perovskite SrTiO3 with 4 Ca for Sr in 8 formula units, one quasi-random cell, (001) film at -3% biaxial strain, space group P42mc, pseudocubic axes a ≤ b by DFT-PBEsol (remark: not checked against measurements; for one orientation of the dopants) -> cell length a 3.747 Å, b-axis lattice constant 3.747 Å, c 4.096 Å, formula unit volume Vfu 57.51 Å³